DFT results

compound, space group, case, observed, theory, result
CsRbS4Sb2(100), "C2, no. 5", 7.9 Å slab, -, r²SCAN, E_vac − E_VBM 4.13 eV
B2 NiMn, Pm-3m, -, "a = 2.97 Å (β, cubic, powder, precipitate isolated from aged Fe-Ni-Mn martensite, X-ray diffraction)", r²SCAN, cell parameter a 2.919 Å